According to DFT (PBEsol), the CsTlClI (110) surface (P4mm, tetragonal) (d_slab = 10.5 Å) (remark: doubtful: it includes the strain energy of another functional's geometry) has a surface energy of 0.1 J/m2. According to RPBE, SnHfSiO6 (P2, monoclinic) has a volume of 21 Å³/atom. According to DFT (PBE), In substituting for Ga in CuAu-ordered Ga2SbAs (P-4m2) (1 in 16) has a substitution energy of 0.2 eV. According to PET-MAD-S 1.6 (machine-learned potential), Cd2HF3 (Pn-3m, cubic) has a volume of 13 Å³/atom. At the DFT (PBEsol) level, ordered TlGaTe1.5Se0.5 (Fmm2, orthorhombic) shows a formation energy of -0.4 eV/atom. According to DFT (PBE), La4S5O (Cm) has a formation energy of -2.4 eV/atom. At the DFT (PBEsol) level, a neutral nitrogen-site vacancy (next to 3 Ge) in ordered Ge1.5Si1.5N4 (R3, rhombohedral) (28 atoms/cell) shows a net spin moment of the cell of 0.926 μB and a largest spin moment on one atom of 0.113 μB. According to DFT (PBE), the TiW (100) surface (Cmmm, orthorhombic) (d_slab = 9.4 Å) (remark: doubtful: it includes the strain energy of another functional's geometry) has a surface energy of 2.7 J/m2. According to MACE-MPA-0 (machine-learned potential), Co3NiPtCu3Al8 (Pmm2) has a formation energy of -0.5 eV/atom. At the DFT (PBE) level, a neutral arsenic-site vacancy (site 2 of 4) in ordered Ga0.2Al0.8P0.2As0.8 (R3m, rhombohedral) (40 atoms/cell) (remark: doubtful) shows a net spin moment of the cell of 0.095 μB and a largest spin moment on one atom of 0.013 μB. According to DFT-LDA, the (010) surface of InGa5As6 (Cm) (18.2 Å film) has an electron affinity of 4.3 eV. According to revPBE, the β-LiPb (110) surface (Pm-3m, cubic) (d_slab = 7.4 Å) has a work function of 3.9 eV.